First-principles data

According to RPBE on rescaled r2SCAN geometries, a free-standing 3.07 nm thick (111) film of CoSi2 (space group Fm-3m) (30 atomic layers, both faces Si-terminated and cut 0.77 Å above the next Co layer, with 8.2 H atoms/nm² adsorbed in an ordered layer on the top face) has a DOS at EF per conductor atom of 0.387 states/(eV atom). At the RPBE on rescaled r2SCAN geometries level, a free-standing [111] nanowire (d = 0.6 nm) of cubic molybdenum (space group Im-3m, cubic) (5 atoms/cell) shows a g(EF), electronic density of states per atom at the Fermi level of 0.877 states/(eV atom). At the PBEsol level, chlorine atoms randomly occupying nitrogen lattice sites in hexagonal tantalum nitride (space group P-6m2, hexagonal) (defect-to-lattice-site ratio 5.9:100, corresponding to 12% of the nitrogen positions) shows a g(EF), electronic density of states per atom at the Fermi level of 0.27 states/(eV atom). According to r2SCAN on PBEsol geometries, amorphous-phase Al3Ni (amorphized by a melt-quench cycle) (remark: not fully relaxed; a learned potential made the glass) has an electronic DOS N(εF) per atom of 0.33 states/(eV atom) and an energy above the Pnma crystal of 0.142 eV/atom. According to PBEsol + non-self-consistent spin-orbit coupling on rescaled r2SCAN geometries, a free-standing 0.94 nm diameter [2-1-10] nanowire of Ru (space group P63/mmc) (14 atoms per repeat) (remark: functionals differ widely on its moments; its moments gain little, and may vanish with more k-points) has a g(EF), electronic density of states per atom at the Fermi level of 1.62 states/(eV atom). According to RPBE on rescaled r2SCAN geometries, a free-standing 0.76 nm thick (110) film of Cu (space group Fm-3m) (6 atomic layers, with 5.5 H atoms/nm² adsorbed in an ordered layer on the top face) has a DOS at EF per conductor atom of 0.257 states/(eV atom). At the r2SCAN level, a suspended (110)-oriented film, 1.06 nm in thickness, of cubic AlIr (space group Pm-3m, cubic) (5 layers of atoms, upper face decorated with ordered hydrogen adatoms at an areal density of 7.9 nm⁻²) shows a DOS at EF per conductor atom of 0.227 states/(eV atom). At the RPBE on rescaled r2SCAN geometries level, a suspended (001)-oriented film, 0.64 nm in thickness, of orthorhombic titanium disilicide (space group Fddd, orthorhombic) (slab of 3 atomic planes plus an ordered array of 5.1 nitrogen adatoms per nm² on the upper face, indexed with a shortest and c longest) shows a DOS at EF per conductor atom of 0.467 states/(eV atom). At the RPBE on rescaled r2SCAN geometries level, a free-standing [001] nanowire (d = 0.82 nm) of orthorhombic titanium monosilicide (space group Pnma, orthorhombic) (18 atoms per unit cell, composition Ti9Si9) shows a g(EF), electronic density of states per atom at the Fermi level of 0.653 states/(eV atom). At the PBEsol on rescaled r2SCAN geometries level, a free-standing [001] nanowire (d = 0.83 nm) of tetragonal copper dialuminide (space group I4/mcm, tetragonal) (18 atoms per unit cell, composition Al12Cu6) shows a g(EF), electronic density of states per atom at the Fermi level of 0.341 states/(eV atom). At the PBEsol on rescaled r2SCAN geometries level, a free-standing [2-1-10] nanowire (d = 1.54 nm) of hexagonal tungsten carbide (space group P-6m2, hexagonal) (52 atoms per unit cell, composition W26C26) (remark: functionals differ widely on its moments; its moments gain little, and may vanish with more k-points) shows a g(EF), electronic density of states per atom at the Fermi level of 0.360 states/(eV atom). At the PBEsol level, a random distribution of aluminum vacancies in cubic AlMo3 (space group Pm-3n, cubic) (defect-to-lattice-site ratio 6.2:100, corresponding to 25% of the aluminum positions) shows a g(EF), electronic density of states per atom at the Fermi level of 0.57 states/(eV atom). According to r2SCAN on rescaled PBEsol geometries, a free-standing [111] nanowire (d = 1.06 nm) of cubic cobalt aluminide (space group Pm-3m, cubic) (38 atoms per unit cell, composition Al19Co19) has a g(EF), electronic density of states per atom at the Fermi level of 0.381 states/(eV atom). According to RPBE on rescaled r2SCAN geometries, a suspended (010)-oriented film, 0.5 nm in thickness, of orthorhombic nickel monosilicide (space group Pnma, orthorhombic) (3-layer slab) has a g(EF), electronic density of states per atom at the Fermi level of 0.401 states/(eV atom). At the PBEsol level, atomic site-swapping disorder in tetragonal Al3Hf (space group I4/mmm, tetragonal) (D0_22 phase, LRO parameter η = 0.00, 1 = fully ordered, 0 = fully disordered) (remark: a cell changed shape, which a film might not allow) shows a g(EF), electronic density of states per atom at the Fermi level of 0.50 states/(eV atom) and an excess energy per atom over the defect-free crystal of 0.226 eV atom⁻¹. At the r2SCAN on rescaled PBEsol geometries level, a suspended (111)-oriented film, 4.07 nm in thickness, of cubic platinum (space group Fm-3m, cubic) (18-layer slab) shows a g(EF), electronic density of states per atom at the Fermi level of 2.01 states/(eV atom). At the LDA on PBEsol geometries level, silicon atoms randomly occupying cobalt lattice sites in hexagonal cobalt (space group P63/mmc, hexagonal) (3.1 defects per 100 lattice sites, initialized ferromagnetically) shows a g(EF), electronic density of states per atom at the Fermi level of 0.88 states/(eV atom). According to PBEsol + non-self-consistent spin-orbit coupling on rescaled r2SCAN geometries, a suspended (111)-oriented film, 1.42 nm in thickness, of cubic silver (space group Fm-3m, cubic) (6-layer slab) has a g(EF), electronic density of states per atom at the Fermi level of 0.280 states/(eV atom). At the PBEsol on rescaled r2SCAN geometries level, a suspended (001)-oriented film, 1.76 nm in thickness, of tetragonal tantalum arsenide (space group I41md, tetragonal) (thickness: 12 atomic layers, surfaces: nonequivalent, top termination: Ta) shows a g(EF), electronic density of states per atom at the Fermi level of 0.431 states/(eV atom). At the r2SCAN on PBEsol geometries level, C atoms dispersed at random in the lattice interstices of cubic rhodium (space group Fm-3m, cubic) (12.0 for every 100 atomic sites of the perfect crystal) shows a g(EF), electronic density of states per atom at the Fermi level of 1.4 states/(eV atom). At the r2SCAN on PBEsol geometries level, tungsten atoms randomly occupying silicon lattice sites in tetragonal tungsten disilicide (space group I4/mmm, tetragonal) (defect-to-lattice-site ratio 3.2:100, corresponding to 5% of the silicon positions) shows a g(EF), electronic density of states per atom at the Fermi level of 0.20 states/(eV atom). According to r2SCAN, a free-standing [111] nanowire (d = 0.94 nm) of cubic titanium nitride (space group Fm-3m, cubic) (54 atoms per unit cell, composition Ti27N27) (remark: magnetic here, unlike the bulk, perhaps spuriously; functionals differ widely on its moments) has a g(EF), electronic density of states per atom at the Fermi level of 0.239 states/(eV atom). At the r2SCAN level, a suspended (111)-oriented film, 0.78 nm in thickness, of cubic ruthenium aluminide (space group Pm-3m, cubic) (9 atomic layers, symmetric Al termination) shows a g(EF), electronic density of states per atom at the Fermi level of 0.456 states/(eV atom). According to PBEsol + non-self-consistent spin-orbit coupling on rescaled r2SCAN geometries, a free-standing 0.42 nm diameter [111] nanowire of PtAl (space group P213) (8 atoms per repeat, as Al4Pt4) (remark: partly reconstructed from the ideal cut) has an electronic DOS per atom at the Fermi energy (smearing applied, Fermi energy in the bandgap) of 0.0044 states/(eV atom).